Crystal & Symmetry & System & Theory & Remark & Formation enthalpy [eV] \\
\hline
ZnGeN2 & R3m & neutral O interstitial, under -0.8% of biaxial strain in the (0001) plane (on the ordered crystal's own axes), 28-atom cell, from the pure elements & DFT (PBE) & doubtful: it includes the strain energy of another functional's geometry & 1.45 \\
ordered Zr$_{0.5}$Ti$_{0.5}$N & R$\bar{3}$m, rhombohedral & neutral V$_{\mathrm{N}}$, vs. pure elements, 28 atoms/cell & PET-MAD-S 1.6 (machine-learned potential) & - & 2.76 \\
Ru3Pt & Imm2 & neutral Pt vacancy, 36-atom cell, Ru-rich & MACE-MPA-0 (machine-learned potential) & - & 2.58 \\
Mo1 Se2 Te2 W1 & P3m1, trigonal & neutral Te$_{\mathrm{Se}}$ (site 1 of 4), vs. pure elements, 48 atoms/cell & rVV10 & - & 0.66 \\
Ga1 S1 & - & neutral V$_{\mathrm{S}}$ in a sheet, 36-atom simulation cell, Ga-rich chemical potentials & PBE+D3 & doubtful: it includes the strain energy of another functional's geometry & 1.57 \\
MgAgAs-type YAuPb & - & neutral Y$_{\mathrm{Pb}}$, vs. pure elements, 24 atoms/cell & WC & doubtful: it includes the strain energy of another functional's geometry & 1.27 \\
ordered W$_{0.5}$Mo$_{1.5}$N & Pmm2, orthorhombic & neutral V$_{\mathrm{W}}$ (site 1 of 2), vs. pure elements, 24 atoms/cell & MACE-MPA-0 (machine-learned potential) & - & 0.93 \\
O4 Pb1 W1 & C2/c, monoclinic & neutral V$_{\mathrm{W}}$, vs. pure elements, 24 atoms/cell & DFT (PBE) & doubtful: it includes the strain energy of another functional's geometry & 14.08 \\
ordered Cd$_{0.5}$Zn$_{0.5}$S & P3m1, trigonal & neutral V$_{\mathrm{Cd}}$, vs. pure elements, 36 atoms/cell & DFT (PBE) & - & 3.66 \\
As12 La1 Os4 & Im$\bar{3}$, cubic & neutral Os$_{\mathrm{As}}$, vs. pure elements, 34 atoms/cell & optB88-vdW & doubtful: it includes the strain energy of another functional's geometry & 2.29 \\
C1 Ge1 Si1 Sn1 & P3m1, trigonal & neutral Ge$_{\mathrm{Sn}}$, vs. pure elements, 36 atoms/cell & r2SCAN+rVV10 & doubtful: it includes the strain energy of another functional's geometry & 0.38 \\
Al1 Lu1 O3 & Cm, monoclinic & neutral V$_{\mathrm{Al}}$ (4-fold site), vs. pure elements, 30 atoms/cell & MACE-MPA-0 (machine-learned potential) & - & 11.61 \\
In1 Na1 O2 & R$\bar{3}$m, rhombohedral & neutral V$_{\mathrm{O}}$, vs. pure elements, 28 atoms/cell & MACE-MPA-0 (machine-learned potential) & - & 4.87 \\
HfTi3O8 & P2 & neutral Ti vacancy (site 1 of 3), 24-atom cell, from the pure elements & DFT (PBE) & doubtful: it includes the strain energy of another functional's geometry & 15.18 \\
Ca1 Cs1 H3 & R$\bar{3}$m, rhombohedral & neutral V$_{\mathrm{Cs}}$, biaxial ε$_∥$ = -1%, (111) plane in the ordered lattice's basis, cell size 45 atoms, μ$_i$ at pure-element values & DFT (PBE) & doubtful: it includes the strain energy of another functional's geometry & 3.33 \\
Cr1 Se2 Te2 V1 & P$\bar{6}$m2, hexagonal & neutral Vac$_{\mathrm{V}}$, vs. pure elements, 24 atoms/cell & DFT-LDA & doubtful: it includes the strain energy of another functional's geometry & 1.56 \\
β-MgCl$_2$ & - & neutral V$_{\mathrm{Cl}}$, biaxially strained by +1% in the (0001) plane, supercell of 27 atoms, magnesium-rich & r2SCAN+D3(BJ) & - & 1.69 \\
Zr2SiGeO8 & I-4 & neutral O vacancy (next to 1 Si), 24-atom cell, from the pure elements & MACE-MPA-0 (machine-learned potential) & - & 5.59 \\
Mo1 S2 Se2 Ta1 & P3m1, trigonal & neutral S$_{\mathrm{Se}}$ (next to 3 Ta), vs. pure elements, 24 atoms/cell & optB88-vdW & doubtful: it includes the strain energy of another functional's geometry & -0.92 \\
ordered In$_{0.5}$Al$_{0.5}$N & I$\bar{4}$2d, tetragonal & neutral Al$_{\mathrm{In}}$, vs. pure elements, 32 atoms/cell & MACE-MPA-0 (machine-learned potential) & - & -2.57 \\
hexagonal Na3Bi & P63/mmc & neutral Na vacancy, 24-atom cell, Bi-rich & DFT-LDA & doubtful: it includes the strain energy of another functional's geometry & 0.48 \\
Cr3Si-type Mo$_3$Os & - & neutral Os$_{\mathrm{Mo}}$, 32-atom simulation cell, Os-rich chemical potentials & DFT (PBEsol) & - & 0.37 \\
As2 Ba1 Pt2 Sr1 & P$\bar{3}$m1, trigonal & neutral V$_{\mathrm{Ba}}$, vs. pure elements, 24 atoms/cell & DFT-LDA & doubtful: it includes the strain energy of another functional's geometry & 4.84 \\
CsKBr2 & R-3m & neutral K vacancy, 28-atom cell, from the pure elements & PBE+D3 & - & 5.56 \\